* Sc2InN3 (P-3m1), -3.6% biaxial strain in the (0001) plane: HSE06 calculated minimum direct energy gap 3.011 eV
* rhombohedral CaLaAsTe (#160): HSE06 calculated Eg 1.32 eV